CaMgRuH6 in F-43m, Fe substituting for Ru, 1 in 4; DFT-LDA; substitution energy: 0.2 eV
Sr2GeO4 (strontium orthogermanate) in P2_1/c, no. 14, Ru replacing Ge (Ru_Ge), 1/4 substitution; r2SCAN meta-GGA; substitution energy: 4.2 eV
Ag3NO3Se in R3c, no. 161, Sn replacing N (Sn_N), 1/4 substitution; OFR2 (remark: doubtful: it includes the strain energy of another functional's geometry); substitution energy: -0.4 eV
NbS (niobium monosulfide) in P3m1, no. 156, Ag replacing Nb (Ag_Nb), 1/18 substitution; HSE06 hybrid DFT; substitution energy: 2.0 eV
MgLaPd4In2 in R-3m, Pb substituting for Mg, 1 in 4; DFT (PBEsol); substitution energy: 1.5 eV
Ca3N in P6_3/mcm, no. 193, O replacing N (O_N), 1/6 substitution; DFT (PBEsol); substitution energy: -3.2 eV
CuZn15 in P-6m2, Sn substituting for Zn (site 1 of 5), 1 in 45; DFT (PBEsol) (remark: doubtful); substitution energy: 1.2 eV
CuSbS2 (copper antimony disulfide) in P-1, no. 2, Ni replacing Cu (Ni_Cu) (2-fold site), 1/8 substitution; HSE06 hybrid DFT (remark: doubtful: it includes the strain energy of another functional's geometry); substitution energy: -0.2 eV
NbW2Mo in F-43m, no. 216, Re replacing W (Re_W) (next to 4 Mo and 4 W), 1/16 substitution; TM (remark: doubtful: it includes the strain energy of another functional's geometry); substitution energy: -0.2 eV
LaY2Ni9 in C2/m, Co substituting for Ni (site 3 of 3), 1 in 27; r2SCAN meta-GGA (remark: doubtful: the cells may be in different spin or electronic states, so their differences needn't come from the stated change); substitution energy: 0.2 eV
CoCu2Al2 in I4mm, no. 107, Mn replacing Co (Mn_Co), 1/5 substitution; HSE06 hybrid DFT (remark: doubtful: it includes the strain energy of another functional's geometry); substitution energy: 0.5 eV
γ-TiAl in P4/mmm, Na substituting for Ti, 1 in 16; DFT (PBEsol); substitution energy: 2.3 eV
Mg5Ag6Al in C2/m, no. 12, Ga replacing Mg (Ga_Mg) (site 3 of 3), 1/10 substitution; DFT (PBEsol); substitution energy: 0.4 eV
La5Si3O in Fmmm, no. 69, S replacing O (S_O), 1/4 substitution; HSE06 hybrid DFT; substitution energy: 2.9 eV
pyrite-type SiN2, Zn replacing Si (Zn_Si), 1/16 substitution; SevenNet-l3i5 (machine-learned potential); substitution energy: 3.0 eV
Ti2MoCo in Fm-3m, no. 225, vanadium replacing Ti, 1/16 substitution; HSE06 hybrid DFT; substitution energy: 0.0 eV
Cd7Se5Te2 in R3m, no. 160, Li replacing Cd (Li_Cd) (site 7 of 7), 1/21 substitution; MACE-MPA-0 (machine-learned potential); substitution energy: -0.8 eV
BaMnCO3F2 in P63/m, Cl substituting for O, 1 in 18; DFT (PBEsol); substitution energy: 4.8 eV
zinc-blende boron phosphide, Br replacing P (Br_P), 1/27 substitution; SCAN+rVV10; substitution energy: 5.5 eV
Ti2InN MAX phase, Ga replacing In (Ga_In), 1/8 substitution; DFT (PBEsol); substitution energy: -0.4 eV
Hf4MoPd in P4/mmm, no. 123, Y replacing Hf (Y_Hf) (next to 9 Hf, 1 Mo and 4 Pd), 1/16 substitution; r2SCAN+SOC (remark: doubtful: it includes the strain energy of another functional's geometry); substitution energy: 0.3 eV
Sc4Cu2GaAl in R-3m, Pb substituting for Al, 1 in 4; HSE06 hybrid DFT; substitution energy: 0.0 eV
spinel Mg2VO4, Ta replacing Mg (Ta_Mg), 1/8 substitution; r2SCAN meta-GGA; substitution energy: 0.5 eV
Mo7RuN8 in P3m1, no. 156, F replacing N (F_N) (site 4 of 4), 1/16 substitution; PET-MAD-S 1.6 (machine-learned potential); substitution energy: -0.2 eV
CsSbF4 (cesium tetrafluoroantimonate(III)) in C2, no. 5, Cl replacing F (Cl_F) (1-fold site), 1/16 substitution; WC (remark: doubtful: it includes the strain energy of another functional's geometry); substitution energy: 1.9 eV
famatinite Cu3SbS4 in I-42m, Se substituting for Sb, 1 in 4; r2SCAN meta-GGA; substitution energy: 1.7 eV
CaRh3O4 in Pm-3n, F substituting for O, 1 in 16; HSE06 hybrid DFT; substitution energy: -0.9 eV
Cd7Se3Te4 in R3m, As substituting for Te (site 1 of 4), 1 in 12; HSE06 hybrid DFT (remark: doubtful: it includes the strain energy of another functional's geometry); substitution energy: 1.8 eV
TaMo3S6Se2 in P-6m2, Cl substituting for S (site 3 of 3), 1 in 18; r2SCAN+SOC (remark: doubtful: it includes the strain energy of another functional's geometry); substitution energy: 1.0 eV
ordered InP0.5Sb0.5 in Pm, no. 6, Pb replacing In (Pb_In) (site 4 of 6), 1/12 substitution; r2SCAN meta-GGA; substitution energy: 1.2 eV
Rb2AuCl in R-3m, no. 166, S replacing Cl (S_Cl), 1/7 substitution; r2SCAN meta-GGA; substitution energy: 3.3 eV
Ti2CoZn in P4/mmm, no. 123, Ni replacing Zn (Ni_Zn), 1/8 substitution; DFT (PBEsol) (remark: doubtful: the cells may be in different spin or electronic states, so their differences needn't come from the stated change); substitution energy: -0.1 eV